DFT results

Crystal  Symmetry  System  Theory  Remark  Work function Φ [eV]
(010) monoclinic ZrTiSiGe surface  P2₁/m, No. 11  3.7 Å thick  GGA-PBE  -  4.06
(010) B33 ZrNi surface  Cmcm, No. 63  10.0 Å thick  GGA-PBE  -  3.61
Ni₃Fe  -  (111) surface slab, around 8 angstroms thick, outermost nickel swapped out for cobalt  GGA-PBE  -  5.00
(010) orthorhombic La₂GaAl₂As surface  Imm2, No. 44  8.7 Å thick  GGA-PBEsol  -  3.24
(112̄0) hexagonal ZrWC₂ surface  P6̄m2, No. 187  9.3 Å thick  GGA-PBEsol  -  3.88
(110) orthorhombic CuInAl surface  Fmmm, No. 69  8.8 Å thick  GGA-PBE  -  3.75
Sn2WCrS8  Pmm2  sheet, 1 layer  rev-vdW-DF2  doubtful  3.92
permingeatite (Cu₃SbSe₄)  -  (100) surface, 14.1 Å thick  r²SCAN  doubtful: the cell's symmetry or starting geometry may have kept it from a lower structure  5.52
AgMg₃  -  (0001) surface slab, around 12 angstroms thick, outermost silver swapped out for lithium  GGA-PBEsol  -  3.82
(112̄0) rhombohedral TiVC₂ surface  R3̄m, No. 166  6.0 Å thick  GGA-PBE  -  4.03
WMoTe4  Pmn21  sheet, 3 layers  r²SCAN  -  4.55
Co  -  (001) surface slab, thickness t ≈ 10 Å  r²SCAN  -  4.42
GeTe  -  Sb_Ge defect in a sheet, doped with 5.56% antimony  GGA-PBEsol  -  3.60
SnCuO2  P4mm  sheet, 2 layers  PBE+D3(BJ)  -  5.09
KHg₂  -  (110) surface slab, around 9 angstroms thick, outermost mercury swapped out for gold  WC  -  3.05
(0001) hexagonal Mn₃Sn surface  P6₃/mmc, No. 194  8.6 Å thick  GGA-PBEsol  -  4.50
(112̄0) 3R-CaSi₂ surface  R3̄m, No. 166  9.5 Å thick  vdW-DF  -  3.55
GePtS₂Se₂  -  Sb_Se defect in a sheet, 1 out of 12  GGA-PBE  doubtful  5.56
(110) monoclinic Ni₃Al₄ surface  C2/m, No. 12  10.8 Å thick  GGA-PBE  -  4.39
Sc₂InN₃  -  (001) surface slab, ≈10-Å-thick layer, film plane {110} in the underlying cubic frame, outermost Sc exchanged for Ga  revPBE  -  4.77
rhombohedral CdNiTiTe₄  R3m, No. 160  free-standing 2D crystal, 2 ML  rev-vdW-DF2  doubtful  4.81
(112̄0) hexagonal NbP surface  P6̄m2, No. 187  6.6 Å thick  MS2  -  4.07
(001) D0a Cu₃Al surface  -  13.7 Å thick  GGA-PBEsol  -  4.50
(100) orthorhombic Pd₂GeSi surface  Pmn2₁, No. 31  5.2 Å thick  GGA-PBE  -  4.53
(112̄0) WC-type CrC surface  -  6.7 Å thick  optB88-vdW  doubtful  4.33
(010) orthorhombic VMo₄ surface  Fmmm, No. 69  8.9 Å thick  vdW-DF-cx  -  4.36
(112̄0) hexagonal AlV surface  P6̄m2, No. 187  6.8 Å thick  GGA-PBE  -  4.00
FeCo4  Immm  (001) surface, 18.9 Å film  vdW-DF-cx  -  4.09
(111) cubic VPt₃ surface  Pm3̄m, No. 221  4.5 Å thick  GGA-PBEsol  -  5.55
(001) cubic MoSi surface  P2₁3, No. 198  9.8 Å thick  GGA-PBEsol  -  4.20
(100) tetragonal PtNiAl₂ surface  I4/mmm, No. 139  8.3 Å thick  GGA-PBEsol  -  4.78
ZrIr₃  -  (111) surface slab, around 9 angstroms thick, outermost iridium swapped out for aluminum  GGA-PBE  -  3.96